Relaxed structures from a DFT study of interstitial O near the interface of amorphous Al2O3 on amorphous SiO2

They can include metastable forms and reference structures, such as a clean host or a free molecule. Learned potentials proposed many of the starting structures, and made any amorphous part.

A periodic cell (Al104O297Si70, charge -2), relaxed in HSE06:
471
Lattice="11 11 0 -11 11 0 0 0 24.3453" pbc="T T T"
Al 2.46 2.584 0.14
O 2.839 6.293 0.119
Si 7.202 7.201 0.136
Al 5.369 11.87 0.082
Al -5.654 12.085 0.08
O -7.423 12.233 0.051
Al 2.539 13.872 0.082
Al 2.204 19.766 0.097
O -7.078 9.332 0.205
O 0.831 1.92 0.311
Si -4.007 7.351 0.321
O 4.168 8.635 0.346
O 1.058 12.933 0.3
Si -1.938 16.093 0.341
O 3.077 17.201 0.325
Si -2.209 5.138 0.427
O 4.121 13.079 0.427
Al -4.814 15.285 0.392
O 2.418 10.375 0.551
Al 5.945 15.757 0.639
Al 0.921 11.205 0.73
Al -0.595 2.813 0.821
O -9.239 10.346 0.841
Al -0.439 13.784 0.846
Al 0.192 0.319 0.895
O -4.727 17.214 1.024
O 8.105 8.185 1.136
O -3.124 15.229 1.083
Al -1.115 18.735 1.135
O -3.4 4.279 1.169
Al -1.249 7.723 1.193
O -3 8.273 1.235
O 9.529 12.346 1.228
O -1.626 12.611 1.168
O -4.995 6.459 1.287
Al -7.529 10.815 1.354
O -1.533 6.006 1.64
Al 3.753 9.947 1.574
O -1.316 17.007 1.568
O 1.927 8 1.651
O 5.12 11.088 1.698
O 2.658 14.537 1.748
O 1.901 19.018 1.671
O 2.778 3.221 1.771
O -5.872 11.521 1.762
O -5.321 14.668 1.933
Al 2.45 17.387 1.944
Al 4.178 13.792 2.141
O 5.41 14.986 2.099
Al 2.46 6.382 2.211
O -0.212 3.368 2.441
O -0.017 14.539 2.377
O 4.056 5.597 2.464
O -0.486 8.446 2.522
O 0.611 10.849 2.479
O -0.475 19.572 2.47
O 1.129 5.296 2.578
Al 8.506 12.145 2.627
Al -2.433 12.189 2.599
Al 5.569 6.48 2.659
Al 7.402 8.953 2.718
O 7.475 10.716 2.715
O -3.481 10.814 2.703
O -10.685 10.97 2.673
Al 1.264 20.39 2.701
O 5.857 8.177 2.831
Al -3.616 9.105 2.837
Al 1.203 9.163 2.804
Al -6.852 14.769 2.791
Al -0.685 5.079 2.931
Al -3.715 15.01 2.936
O 1.291 16.509 2.948
Al 1.497 3.532 2.987
Al -3.906 4.033 3.023
Al -5.565 6.75 3.004
O -7.982 10.231 3.017
Al -0.576 16.159 2.963
O -5.156 8.401 3.089
O 7.081 13.171 3.051
O 3.053 9.851 3.189
Al 5.919 11.756 3.214
Al 1.577 14.645 3.171
O 3.698 17.464 3.234
Al -5.14 12.123 3.279
O -3.729 13.241 3.291
O 4.411 12.87 3.617
O -2.272 4.379 3.684
O -2.128 15.403 3.653
O -6.474 13.299 3.85
Al 0.386 11.818 3.943
O 1.674 12.979 3.918
O -4.626 16.399 3.868
O 1.619 2.01 3.991
O -4.692 5.506 3.96
O 2.68 6.977 3.961
O -1.308 12.331 3.955
O -2.585 19.396 4.025
Al 0.219 0.972 4.082
O -2.587 8.378 4.05
O 9.463 12.34 4.096
O 2.812 4.07 4.226
Al -0.763 19.059 4.224
O -0.742 6.203 4.284
Al -0.831 7.955 4.306
O -0.77 17.326 4.264
O 2.821 15.031 4.421
O 0.992 19.686 4.389
O 0.821 8.708 4.498
Al -7.139 10.364 4.545
O -5.466 10.95 4.618
Al 3.841 10.321 4.687
O 5.564 10.755 4.66
Al 3.028 16.73 4.747
Al 2.922 5.623 5.011
Al -7.859 13.324 5.017
Al 3.164 13.313 5.006
Al -1.887 5.18 5.314
Al 2.105 7.958 5.338
Al -1.563 13.441 5.314
Al -1.814 16.229 5.283
O -0.121 14.425 5.359
O -0.163 3.163 5.539
O -7.42 8.87 5.482
O 0.261 10.939 5.505
Al -1.683 2.32 5.552
O -10.793 10.939 5.56
O -7.997 11.543 5.607
O 3.004 11.553 5.63
Al 7.869 8.198 5.72
O 3.564 8.879 5.674
Al -4.776 16.892 5.707
O 4.424 5.589 5.814
Al -4.802 5.923 5.766
Al -3.101 8.204 5.764
O 4.373 16.723 5.843
Al 1.891 19.392 5.83
O -3.038 6.363 5.922
O -3.011 17.39 5.886
O -3.015 10.071 6.03
O -2.599 14.693 6.02
O 1.985 17.651 6.039
O -2.67 3.656 6.086
O 7.973 10.002 6.094
O -4.893 7.728 6.159
O 6.074 7.691 6.157
O -1.233 8.248 6.174
Al 6.511 11.006 6.205
Al -4.49 11.075 6.157
O -1.145 19.357 6.158
O 1.968 6.494 6.305
Al -1.32 10.537 6.39
Al 9.685 10.376 6.494
O 6.557 12.66 6.547
Al 1.622 11.086 6.647
Al -9.39 11.161 6.604
O -4.431 12.685 6.649
O -0.747 5.459 6.714
O -1.507 12.332 6.683
O -7.565 14.038 6.674
O 3.521 13.975 6.712
O -0.693 16.541 6.697
Al -6.271 8.588 6.788
Al 4.726 8.545 6.923
O 9.393 12.174 6.865
Al -0.04 14.969 6.995
O -4.855 15.602 7.047
O 6.064 15.593 7.041
Al -0.06 3.926 7.078
Al -3.828 14.181 7.139
O -5.376 10.027 7.205
Al 7.058 14.16 7.16
Al 4.388 4.52 7.316
O -9.276 9.498 7.295
O 5.637 9.993 7.286
Al 4.309 15.567 7.281
O 1.711 9.611 7.515
Al -1.154 6.938 7.583
Al -1.141 17.972 7.588
O 1.274 1.44 7.749
O 1.261 12.494 7.683
O 1.531 15.281 7.656
Al 1.837 16.998 7.732
O 1.491 4.237 7.769
Al 1.837 5.939 8.012
O -0.959 10.555 8.138
O 10.164 10.436 8.23
Al 2.463 13.828 8.228
Al 2.486 2.82 8.257
Al -0.489 12.35 8.286
O 3.499 16.898 8.326
Al -0.503 1.289 8.359
O -0.902 3.087 8.418
O 3.583 5.824 8.386
O -6.987 8.763 8.442
O -0.855 14.148 8.361
O 0.491 17.973 8.449
O 0.403 6.92 8.544
O -2.224 8.112 8.527
O -2.198 19.125 8.54
O 4.063 8.745 8.594
O -2.342 5.677 8.736
O -2.254 16.709 8.739
Al -5.291 9.598 8.944
Al -8.555 9.372 8.964
Al 2.471 9.411 9.036
Al 5.727 9.597 9.027
O -3.598 14.304 8.959
O 7.32 14.268 8.963
O -6.699 14.548 8.962
O 4.232 14.666 9.009
Al -2.072 9.718 9.185
Al -2.063 4.047 9.342
Al 8.953 9.706 9.267
O -3.69 10.37 9.316
Al -1.996 15.069 9.338
Al -3.254 7.003 9.397
O 7.34 10.38 9.361
Al -3.209 17.998 9.422
O -4.783 7.914 9.611
O 6.273 7.904 9.656
O -5.948 11.087 9.706
O 5.078 11.109 9.755
Al -5.134 14.63 9.821
O -8.572 10.84 9.948
O 1.933 13.735 9.943
Al 5.813 14.651 9.858
O 1.944 2.728 9.961
O 2.463 10.859 10.061
O -0.164 12.047 10.149
Al 3.706 16.329 10.103
O -0.163 1.021 10.202
Al 3.758 5.337 10.166
O 1.78 5.48 10.175
O 1.766 16.439 10.235
Al 0.707 17.862 10.224
Al 0.679 6.913 10.29
O 1.934 8.207 10.339
O 1.916 19.205 10.27
O -5.363 16.261 10.417
O 5.624 16.292 10.408
Al -4.335 11.611 10.504
Al 6.677 11.637 10.539
O -1.457 9.862 10.786
Al -9.417 12.227 10.807
Al 1.585 12.239 10.803
O -1.263 4.181 10.892
O 9.523 9.867 10.883
O -2.715 12.192 10.923
O 8.3 12.226 10.941
O -1.231 15.141 10.901
O -3.203 6.771 11.137
Al -6.988 10.805 11.086
Al 4.035 10.829 11.147
O -5.064 13.398 11.107
O 5.92 13.408 11.134
O 4.013 17.867 11.091
O 4.045 6.862 11.154
Al -5.137 6.97 11.199
Al 5.901 6.954 11.229
Si -1.338 11.403 11.162
Si 9.653 11.416 11.23
O -3.178 17.713 11.154
O -0.646 18.232 11.192
Al 1.532 3.962 11.273
O -0.647 7.282 11.273
Al 1.55 14.943 11.303
Si 2.97 7.981 11.641
Si 2.939 18.969 11.587
O 3.332 4.155 11.689
O 3.344 15.127 11.719
O -7.321 9.311 11.875
O 3.728 9.315 11.922
O -5.211 10.913 11.936
O 5.834 10.916 11.977
O -7.934 11.952 12.055
O 3.143 12.001 12.121
O 0.944 2.373 12.194
Si -1.95 7.088 12.167
O 0.961 13.333 12.196
Si -1.906 18.044 12.161
O -3.424 3.991 12.27
O -3.399 14.966 12.288
Si -1.846 4.306 12.392
Si -1.814 15.26 12.402
O 0.921 4.967 12.595
Si -4.562 13.945 12.603
Si 6.438 13.953 12.627
O -0.802 11.59 12.679
O 10.184 11.635 12.739
O 0.93 15.897 12.66
O 2.006 18.344 12.725
O 2.044 7.37 12.801
O 6.058 7.747 12.796
O -4.994 7.755 12.774
O -1.76 5.76 13.065
O -1.703 16.72 13.061
O -2.435 8.255 13.169
O -2.382 19.206 13.178
Si -0.215 2.028 13.312
Si 3.71 4.01 13.282
Si -0.204 12.962 13.298
O -5.69 14.847 13.338
Si 3.715 15.013 13.312
O -1.263 3.217 13.402
O -1.251 14.154 13.406
O 5.317 14.838 13.382
Si -4.932 11.232 13.494
Si 6.128 11.24 13.529
O -4.167 12.672 13.524
O 6.889 12.686 13.533
Si 1.662 5.979 13.573
Si 1.673 16.973 13.559
Si -7.779 12.083 13.685
Si 3.286 12.107 13.744
Si -3.942 8.406 13.791
Si 7.115 8.396 13.808
O -7.888 13.668 13.986
O 3.077 5.282 14.06
O -4.135 10.006 14.12
O 6.937 10.003 14.131
O 3.125 13.687 14.064
O 3.102 16.316 14.06
O -6.373 11.474 14.181
O 4.702 11.508 14.241
O -8.9 11.203 14.432
O 2.19 11.19 14.487
O 0.73 17.469 14.75
O 0.707 6.397 14.787
O 0.159 12.67 14.836
O 0.153 1.772 14.856
O -4.012 7.723 15.253
O 7.022 7.719 15.277
Si 1.076 11.586 15.589
Si -9.931 11.674 15.59
O 0.28 10.307 16.122
Si -0.017 6.503 16.205
Si 0.063 17.552 16.193
O 0.249 21.456 16.218
O -1.194 5.409 16.421
O -0.666 7.968 16.447
O -1.148 16.493 16.398
O -0.544 19.03 16.458
O -9.096 12.398 16.742
Si -4.121 7.852 16.848
O 1.789 12.264 16.842
Si 6.855 7.819 16.871
O 1.229 17.231 17.248
O 1.113 6.278 17.323
O 5.412 7.212 17.29
O -5.576 7.329 17.309
Si -0.279 9.308 17.258
O -3.843 9.426 17.281
O 7.057 9.394 17.332
Si -0.286 20.38 17.298
O -3.19 6.714 17.517
O -2.746 12.202 17.567
O 8.152 12.153 17.576
O -3.162 17.74 17.566
Si -2.188 5.474 17.707
O 1.785 14.696 17.668
Si -2.084 16.562 17.724
O 1.593 3.749 17.773
O -2.866 3.98 17.841
O -7.842 8.208 17.908
O -2.71 15.046 17.907
O 3.264 8.313 17.991
Si -2.978 10.608 18.046
Si 1.843 2.208 18.115
O 9.418 9.942 18.058
O -1.502 9.982 18.052
Si 7.942 10.57 18.079
Si 1.866 13.172 18.145
Si 1.941 16.195 18.235
Si 1.8 5.246 18.331
O 3.369 5.661 18.315
Si -6.759 7.084 18.344
Si 4.226 7.052 18.344
O 3.502 16.631 18.301
O 0.752 8.936 18.428
Si 7.972 13.509 18.524
Si -2.931 13.552 18.527
O 0.735 20.059 18.493
O 3.283 12.896 18.867
O -7.735 13.053 18.872
O -1.141 17.132 18.923
O -1.333 5.939 18.998
Si -8.747 8.998 18.972
O 0.732 1.531 19.107
Si 2.214 8.905 19.061
O -8.198 10.493 19.051
O -4.453 13.321 19.075
O 6.467 13.27 19.115
O 0.734 12.705 19.228
O 2.585 10.41 19.431
O -3.7 10.819 19.493
O 7.251 10.792 19.542
O 1.172 16.195 19.665
O -1.993 2.486 19.793
O 1.05 5.293 19.773
O -1.952 13.479 19.837
O 4.736 7.149 19.894
O -6.278 7.298 19.888
Si -7.654 11.765 19.852
Si 3.289 11.729 19.99
Si -4.644 12.025 20.052
Si 6.287 11.985 20.105
O -6.139 11.484 20.192
Si -0.244 16.768 20.227
Si -0.423 5.74 20.32
O 4.81 11.385 20.262
O 2.329 7.935 20.353
O 2.392 19.215 20.377
Si 0.77 1.305 20.734
Si 0.76 12.444 20.848
O -1.275 15.791 20.98
Si 3.65 7.336 21.098
Si -7.279 7.652 21.132
O -8.664 12.036 21.106
Si -1.376 3.085 21.186
O -1.298 4.675 21.168
O 2.342 12.239 21.227
Si -1.422 14.232 21.187
O -0.23 6.961 21.316
O 10.826 11.143 21.298
O 0.172 2.648 21.377
O -0.127 11.221 21.381
O 0.173 17.807 21.352
O -4.326 12.502 21.524
O 0.07 13.717 21.549
O 6.588 12.522 21.571
O 3.381 5.987 21.923
O -6.641 8.882 21.975
O -1.05 19.878 21.968
O 4.21 8.466 22.108
O 3.478 17.356 22.052
O -1.209 9.103 22.18
O -2.237 2.565 22.444
O -2.47 14.025 22.394
Si 9.934 10.406 22.452
O 8.427 10.98 22.502
Si 0.094 18.877 22.547
Si -0.14 7.938 22.601
Si -1.004 10.633 22.636
Si 7.683 12.391 22.733
Si -3.368 12.738 22.768
O 1.391 8.328 22.942
O -2.393 11.455 22.858
O 1.557 19.475 22.893
O 2.597 15.065 23.207
Si 5.063 9 23.349
Si -5.942 9.328 23.348
O 5.242 10.566 23.314
Si 3.535 16.366 23.347
O 2.533 3.878 23.366
Si 3.437 5.199 23.365
O 6.435 8.137 23.445
O -5.262 10.751 23.402
O 5.068 15.851 23.55
O -4.83 8.185 23.624
O -6.033 15.714 23.617
O -2.794 17.138 23.748
O -3.141 6.182 23.913
O -0.499 21.426 23.939
O -0.698 7.336 23.985
O -0.252 10.553 24.033
O -4.391 13.247 23.985
O -0.409 18.369 23.984
O 6.917 12.588 24.13
O -0.808 15.139 24.149
O -1.124 4.15 24.213
Al 2.422 8.074 24.296
